First-principles data

Rb2Pd3S4(010) surface (Fddd), slab thickness = 8.0 Å
functional: PBEsol
work function Φ: 4.44 eV

Sr2TlSbO6 (R-3), H_i^×, 30-atom supercell
functional: HSE06
calculated maximum bandgap in the neighbourhood of the Fermi energy: 1.962 eV
calculated energy gap between occupied and unoccupied states: 0.000 eV